First-principles data

Al5BN6 in P31m, +3% uniaxial strain parallel to [0001] / PBEsol / volume 9.8 Å³/atom
BLaNPt in P4/nmm / MACE-MPA-0 (machine-learned potential) / formation energy -1.23 eV/atom
Cl6IrK2Li in I4/m, keeping the Rb2LiIrCl6 lattice / HSE06 / computed smallest direct gap 3.127 eV
Cu4NaP3 in R-3m / HSE03 / volume 16.3 Å³/atom